PET-OMat-S (machine-learned potential) run on Ag₇In (Fm3̄m, #225) finished: Voigt–Reuss–Hill shear modulus = 21.26 GPa, VRH-averaged elastic modulus E = 58.83 GPa, c11 = 98.51 GPa, c12 = 77.27 GPa, c44 = 33.72 GPa, VRH Poisson's ratio = 0.384
PBEsol run on CsNa2CdF5 (Immm) finished: volume = 16.8 Å³/atom
r²SCAN run on SrHfO3 (Cmcm), +1% uniaxial strain along [100] finished: volume = 21.0 Å³/atom
r²SCAN run on Li2PbGeS3Se (Cmc21), Cm order with 39% unlike pairs (remark: doubtful) finished: me* = 0.40 m₀
HSE06 run on HfMo₅ (Cmmm, #65) (remark: without LO-TO splitting) finished: highest optical phonon frequency at Γ = 281 1/cm
r²SCAN run on TiP (Fm3̄m, #225), on the lattice of ScP finished: mean nearest-neighbour distance = 2.662 Å, ⟨dNN⟩ (Ti site, 6-fold coordination) = 2.662 Å
PET-OMat-S (machine-learned potential) run on PdPtBi2O8 (P2/m) finished: K0 = 150 GPa
r²SCAN run on Ta7Cu6 (R-3m), +0.5% biaxial strain in the (0001) plane finished: cell parameter a = 4.986 Å, unit-cell parameter c = 27.24 Å, volumetric mass density = 14.00 g/cm3, mean nearest-neighbour distance = 2.579 Å, shortest Cu nearest-neighbour distance = 2.449 Å, maximum distance from Cu to its first-shell neighbors = 3.022 Å
r²SCAN run on Ni₄Cu₃Zn (I4/mmm, #139) finished: ΔEf = 0.00 eV per atom
r²SCAN run on Hf₅C₄N (R3̄m, #166) finished: volume = 12.3 Å³/atom
PBEsol run on Na₂MgI₄ (Cmmm, #65) finished: volume = 35.7 Å³/atom
r²SCAN run on HgGaN3O6 (R3) (remark: doubtful) finished: hole effective mass mh* harmonically averaged over directions = 2.219 m₀